With r2SCAN, we obtain for Bi1 Hf2 Ni2 in P4/mbm a formation energy from the elements of -0.37 eV atom⁻¹.